According to r2SCAN+U, monoclinic VO2 (vanadium dioxide) in C2/c has a heat of formation of -2.44 eV/atom. When V2O4 (P21/c) is measured, the formation enthalpy is -342 kcal/mol (298 K).

At the DFT-r2SCAN level, BaTaSbO6 in P312 shows a bulk elastic modulus of 94 GPa.

At the DFT-HSE06 level, In2SiSe4 in I222 shows a theoretical minimum direct band gap of 2.31 eV and a theoretical SOC-corrected band gap of 1.94 eV.

At the DFT-r2SCAN level, orthorhombic Ir2SnSb4Te(010) surface in Pnnm shows a surface energy per unit area of 0.94 J/m2.

At the optB86b-vdW level, monoclinic Ge2TeSe in P21/m shows a magnetization M of 0.00 μ_B/atom.

According to r2SCAN+rVV10, monoclinic YHf2O5Cl in P21/c has a heat of formation of -3.72 eV/atom.

At the DFT-r2SCAN level, tetragonal Na2Pd9Hg(112) surface in P4/mmm shows a surface energy per unit area of 1.08 J/m2.

According to DFT-r2SCAN, La3RhO7 in Cmcm (remark: the magnetic order is undecided) has a largest atom-resolved magnetic moment of 0.89 μB, a μ_0M_s of 0.15 T and an energy of the lowest non-ferromagnetic order relative to the ferromagnetic state of 1 meV per magnetic atom.